DFT results

ordered Cd$_{0.5}$Hg$_{0.5}$S$_{0.25}$Se$_{0.75}$ in P3m1 / HSE06 / mass per unit volume: 6.552 g/cm³ / average nearest-neighbor distance ⟨d$_{NN}$⟩: 2.626 angstrom / lattice constant a: 4.313 angstrom / length of lattice vector c: 14.08 angstrom / average distance from the Hg site to its 4 nearest neighbors: 2.650 angstrom
Ru$_3$Pd$_3$Ge$_2$Si in Amm2 / r2SCAN / mass per unit volume: 10.16 g/cm³ / average nearest-neighbor distance ⟨d$_{NN}$⟩: 2.419 angstrom / lattice constant a: 3.779 angstrom / length of lattice vector b: 11.36 angstrom / length of lattice vector c: 6.060 angstrom / average Ru-site bond length (first coordination sphere): 2.723 angstrom
NaScTe$_2$ in P6$_3$/mmc / r2SCAN / mass per unit volume: 4.553 g/cm³ / average nearest-neighbor distance ⟨d$_{NN}$⟩: 3.024 angstrom / lattice constant a: 4.220 angstrom / length of lattice vector c: 15.28 angstrom / average distance from the Na site to its 6 nearest neighbors: 3.259 angstrom
NbRhPtZn in I$\bar{4}$m2 / r2SCAN / mass per unit volume: 12.72 g/cm³ / average nearest-neighbor distance ⟨d$_{NN}$⟩: 2.738 angstrom / lattice constant a: 3.978 angstrom / length of lattice vector c: 7.528 angstrom / average distance from the Zn site to its 12 nearest neighbors: 2.763 angstrom